Within r2SCAN shifted to the HSE06 gap, Pa₂KO₅F (space group P4/mmm) is found to have a refractive index at long wavelengths of 1.84, an electronic permittivity of 3.37, a refractive index at 589 nm of 1.87, a birefringence at long wavelengths of 0.138, a birefringence at 589 nm of 0.148 and a Abbe number of 34.

Sr₃SeO₆ (space group R3̄) was studied in r2SCAN shifted to the HSE06 gap, where its refractive index at long wavelengths equals 1.84, its electronic permittivity equals 3.39, its refractive index at 589 nm equals 1.87, its birefringence at long wavelengths equals 0.016, its birefringence at 589 nm equals 0.016 and its Abbe number equals 49.

CuRaNaF₆ (space group P312) was studied in r2SCAN shifted to the HSE06 gap, where its refractive index at long wavelengths equals 1.52, its electronic permittivity equals 2.31, its refractive index at 589 nm equals 1.54, its birefringence at long wavelengths equals 0.010, its birefringence at 589 nm equals 0.012 and its Abbe number equals 28.

Within r2SCAN+rVV10 shifted to the HSE06 gap, Tl3Sr2PaSe6 (space group C2/m) is found to have a refractive index at long wavelengths of 2.56, an electronic permittivity of 6.56, a refractive index at 589 nm of 2.78, a birefringence at long wavelengths of 0.122, a birefringence at 589 nm of 0.167 and an onset of direct absorption at 1 per μm of 2.78 eV.

SrSb₂O₆ (space group P6₃/mcm) was studied in r2SCAN shifted to the HSE06 gap, where its refractive index at long wavelengths equals 1.78, its electronic permittivity equals 3.16, its refractive index at 589 nm equals 1.80, its birefringence at long wavelengths equals 0.045, its birefringence at 589 nm equals 0.048 and its Abbe number equals 47.

Experimentally, AlRbSiO4 (P63) has a refractive index of 1.53 (hexagonal, nepheline type, at 589 nm, in the basal plane). Within r2SCAN shifted to the HSE06 gap, AlRbSiO₄ (space group P6₃) is found to have a refractive index at long wavelengths of 1.54, an electronic permittivity of 2.36, a refractive index at 589 nm of 1.55, a birefringence at long wavelengths of 0.006, a birefringence at 589 nm of 0.006 and a Abbe number of 79.

Within r2SCAN+rVV10 shifted to the HSE06 gap, C₁₃H₁₄N₆O₆ (space group P1̄) is found to have a refractive index at long wavelengths of 1.74, an electronic permittivity of 3.03, a refractive index at 589 nm of 1.78, a birefringence at long wavelengths of 0.417, a birefringence at 589 nm of 0.466 and a Abbe number of 25.

CeAgKBr₆ (space group P3̄1c) was studied in r2SCAN+rVV10 shifted to the HSE06 gap, where its refractive index at long wavelengths equals 1.98, its electronic permittivity equals 3.92, its refractive index at 589 nm equals 2.44, its birefringence at long wavelengths equals 0.111, its birefringence at 589 nm equals 0.455 and its onset of direct absorption at 1 per μm equals 1.97 eV.